MACE-MPA-0 (machine-learned potential) gives triclinic Sr<sub>2</sub>IrBiO<sub>6</sub> [#2] (remark: not the ground state; doubtful) an enthalpy of formation of -1.90 eV per atom.

SevenNet-l3i5 (machine-learned potential) gives tetragonal MnGe<sub>4</sub>Se<sub>5</sub> [#79] an enthalpy of formation of -0.22 eV per atom.

PET-OMat-S (machine-learned potential) gives FeCoPt5Ni3 [Cm] an enthalpy of formation of -0.15 eV per atom.

TM gives tetragonal VNiGa [#107] (remark: doubtful: it includes the strain energy of another functional's geometry) an enthalpy of formation of -0.34 eV per atom.

HSE06 gives orthorhombic PtAuAg<sub>2</sub> [#25] (remark: doubtful: it includes the strain energy of another functional's geometry) an enthalpy of formation of -0.03 eV per atom.

HSE06 predicts that tetragonal CaRh<sub>2</sub>GeP [#107] (remark: doubtful: it includes the strain energy of another functional's geometry) has an enthalpy of formation of -1.07 eV per atom.

HSE06 predicts that rhombohedral Pt<sub>3</sub>Cu [#166] (remark: doubtful: it includes the strain energy of another functional's geometry) has an enthalpy of formation of -0.11 eV per atom.

PBEsol predicts that Y2C3N6 [C2/m] has an enthalpy of formation of -0.84 eV per atom.

r2SCAN+rVV10 gives HfTiZnN [Cmcm] (remark: doubtful: it includes the strain energy of another functional's geometry) an enthalpy of formation of -1.24 eV per atom.

r2SCAN gives trigonal In<sub>3</sub>Cu<sub>2</sub>Co<sub>2</sub>Sb<sub>3</sub> [#156] (remark: doubtful: it includes the strain energy of another functional's geometry) an enthalpy of formation of 0.03 eV per atom.

HSE06 gives W2Co3Pt4 [C2/m] (remark: doubtful: the cell isn't fully relaxed) an enthalpy of formation of -0.26 eV per atom.

SevenNet-0 (machine-learned potential) predicts that Ta3WMo4Ru4Pt4 [Immm] has an enthalpy of formation of -0.41 eV per atom.